Computed values

Calculations on a Pt atom (in C8H13Pt; bonded to 4 C, and to N and Ga of the surface) of reacted Pt(MeCp)Me3 (split into C8H13Pt (on Ga and N) and CH3 (on Ga)) on clean (10-10) surface of GaN (surface concentration Γ = 1.01 nm⁻²) with r²SCAN+rVV10 (remark: other products may be lower) yield a smallest bond length d(Pt–C) of 2.07 Å, a longest Pt-C bond distance of 2.27 Å, an adsorbate–surface Pt–N bond length of 2.35 Å, an adsorbate–surface Pt–Ga bond length of 2.53 Å and a vertical distance above the highest heavy atom of the adsorbate-free surface of 1.9 Å.